Within PBE0-D3(BJ), the gas-phase reaction InH2Br → InHBr + H is found to have a In-H distance to the leaving ligand in the reactant of 1.708 Å, a total Wiberg-Mayer bond order to the leaving ligand of 0.91, a relaxed force constant of the bond that breaks of 201 N/m, a Bader charge on the leaving ligand in the reactant of -0.32 e and an electronic dissociation energy to unrelaxed fragments of 290 kJ/mol.